First-principles data

| formula | system | method | remark | shortest Y–O bond length [Å] | longest Y–O bond length [Å] | yttrium–chlorine bond distance to the adsorbate [Å] |
|---|---|---|---|---|---|---|
| hydroxylated cubic bixbyite Y₂O₃(111) (3.1 bridging OH/nm²) | surface Y atom (bonded to 5 O, and to Cl of the adsorbate; 1.2 Å below the adsorbate-free surface's top heavy atom) beside reacted HfCl4 (split into Cl3Hf (on O and Y) and Cl (on Y)), 0.52 nm⁻² coverage | r2SCAN+rVV10 | other products may be lower | 2.14 | 2.33 | 2.90 |